Calculated properties

According to sX-LDA, ScBiSb₂S₃Te₃ [No. 6] (remark: doubtful: it includes the strain energy of another functional's geometry) has an energy relative to the composition-weighted average of Bi₂Sb₂S₃Te₃ and Sc₂Sb₂S₃Te₃ in their Pm forms of -6.015 meV/atom.

At the PBEsol level, a neutral Cr monovacancy in CrCo₂Zn₂ [No. 139] (supercell size: 25 atoms, reference: pure elements) shows a formation enthalpy of 2.67 eV.

According to HSE06, a neutral Zn self-interstitial in ordered ZnSe₀.₂₅Te₀.₇₅ [No. 156] (32-atom supercell) has a total magnetic moment per cell of 0.000 μB and a largest local magnetic moment (spin contribution) of 0.000 μB.

At the WC level, Mg₃PdAl₃Ge₂ [No. 189] shows an electronic density of states near the Fermi level (within about 0.4 eV) of 0.236 states/eV per atom.